compound; case; method; remark; quadrupole coupling C_Q of ¹⁷O [MHz]; field-gradient asymmetry η
amorphous form of InGaZnO₄; "O atom (neighbours Ga at 1.91 Å (which has 5 O), In at 2.10 Å (5 O), In at 2.17 Å (6 O); 2.4 Å from the defect) at an O vacancy holding one H (charge +1; as H on metal; the missing O was bonded to 1 In and 3 Ga; nearest metals Ga at 2.0 Å, Ga at 2.3 Å, Ga at 2.4 Å, In at 2.5 Å and Ga at 3.7 Å)"; r2SCAN; "such values missed their lab check; a learned potential made the glass"; 6.30; 0.18